At the rev-vdW-DF2 level, the reaction SiO* → O* + Si* on Si-terminated Mo3Si(110) precovered with 17.7 Si per nm² (supercell area of 1.35 nm²) (remark: the barrier may be too high, as the path starts above the reactants' lowest state; the search may have missed a lower arrangement of the layer) shows a O-Si distance in the transition state (breaking bond) of 2.38 Å, a magnitude of the transition state's imaginary frequency (rigid slab) of 66 cm-1, a net Bader charge on the adsorbate in the transition state of -1.24 e and a zero-point correction to the forward barrier of -0.03 eV.

According to HSE06-D3(BJ)//r²SCAN+rVV10, the etch step *SnBr2 + HBr(g) → *SnBr2-Br + H (on 1 O) (HBr splitting its H-Br bond; once the site has reacted with 2 HBr) on bare (110)-oriented rutile SnO2 surface (cell area 1.29 nm²) (remark: not checked against measurements; a surface atom is also pulled from its site; other bonds change too; sensitive to the slab's thickness; the product isn't quite the equation's) has a reaction energy (from the separated reactants to the product) of -2.67 eV.

According to r²SCAN+rVV10, the removal of one surface atom as H2O(g) on reconstructed α-cristobalite SiO2(101) bearing NH2, after adsorption of 3.7 HF/nm² (1.63 nm² supercell) (remark: not checked against measurements; an upper bound; the surface is metastable, as it has a lower form) has a removal energy (at the easiest site found, with any ligands taken from the surface) of 1.58 eV.

At the ωB97X-D3(BJ) level, the product complex of the gas-phase ligand exchange HfI4 + Al(N(CH3)2)3 → Hf(N(CH3)2)I3 + Al(N(CH3)2)2I (singlet) shows a Al-I distance (bond that the reaction forms) of 2.50 Å and a Al-I Mayer bond order (bond that the reaction forms) of 1.16.

At the r²SCAN+rVV10 level, acetic acid adsorbed on fluorinated α-Al2O3(0001), with 5.1 terminal F and 5.1 bridging F per nm² (coverage 0.73 per nm², intact) (remark: a bond of the surface opens) shows a net Bader charge on the adsorbate of 0.02 e and a vacuum level shift on adsorption of -1.34 eV.

At the G0W0@ωB97X-D3(BJ)//ωB97X-D3(BJ) level, gaseous TaCl4(NEtMe) (name: tetrachloro(ethylmethylamido)tantalum) (remark: not checked against measurements) shows a binding energy of occupied level 7 (counted from the highest, with levels of like energy grouped) of 13.5 eV, a binding energy of occupied level 8 (counted from the highest, with levels of like energy grouped) of 13.7 eV, a binding energy of occupied level 9 (counted from the highest, with levels of like energy grouped) of 13.8 eV, a binding energy of occupied level 10 (counted from the highest, with levels of like energy grouped) of 14.2 eV, a binding energy of occupied level 11 (counted from the highest, with levels of like energy grouped) of 14.8 eV and a binding energy of occupied level 12 (counted from the highest, with levels of like energy grouped) of 15.2 eV.

According to PBEsol ΔSCF on r²SCAN+rVV10 geometries, a surface Ge atom (bonded to 3 Ge, and to O of the adsorbate; 0.7 Å below the adsorbate-free surface's top heavy atom) beside intact adsorbed EtCOOH on clean (100) surface of germanium with p(2×2) ordering of buckled dimers (θ = 0.78 nm⁻²) (remark: a 3p hole stands in for the 3d one) has a core-level Ge 3d5/2 binding energy (from the vacuum level of the adsorbate-free surface, calibrated to one measured line) of 34.29 eV and a core-level Ge 3d5/2 binding-energy shift (relative to the substrate's own line) of 0.47 eV.

According to r²SCAN+rVV10 on r²SCAN geometries, an extra Ni atom in hydrogenated amorphous silicon carbonitride (SiCN:H) with 21% H (Fermi level at mid-gap) (remark: not checked against measurements; the glass is a bond-switching model; the guest binds to a flaw of the glass in some cells) has a most stable charge state of 0.00 e.

At the HISS level, an O vacancy holding one H in amorphous In-Sn oxide (In:Sn = 5:1) (mean over sites, Fermi level at the conduction band minimum, against ½O2 and ½H2) (remark: a learned potential made the glass; not checked against measurements) shows a formation energy (charge +1) of 3.06 eV.

According to G₀W₀@r²SCAN + r²SCAN relaxation energies, an Au-for-B substitution in boron nitride (#216) (remark: not converged with the cell's size; spin-orbit coupling matters here, and is left out; less sure for a partly filled d or f shell; the host's gap may be too narrow; not checked against measurements) has a transition level above valence band (-1/-2) of 4.12 eV.

At the rev-vdW-DF2 level, an ordered monolayer of the phosphonic acid C6H2F5O3P (R-PO(OH)2 → RPO3H* + H*, R = pentafluorophenyl, H* on a surface anion) on bare AlN(10-10) (remark: not checked against measurements; a small difference, which magnifies errors; at one density or more, protons moved, so the layer isn't quite the equation's product; at one density or more, the molecules pull a cation off the surface, and may etch it) shows a reaction energy per added molecule (on going from 3.24 to 4.32 per nm², negative if favourable) of -2.3 eV.

According to HSE06 ΔSCF, an In atom (bonded to 6 O at 2.04 to 2.25 Å; 2.6 Å from the defect's centre; 2.0 Å into the amorphous InGaZn4O7 from the interface) at interstitial H (charge +1; 2.1 Å into the amorphous InGaZn4O7 from the interface) in a stack of all-amorphous Al2O3-on-InGaZn4O7 stack (remark: atoms' shifts narrowly missed their lab check; one small model of the interface) has a core-level In 3d binding-energy shift (relative to the mean line inside the amorphous InGaZn4O7 without the defect) of 0.19 eV.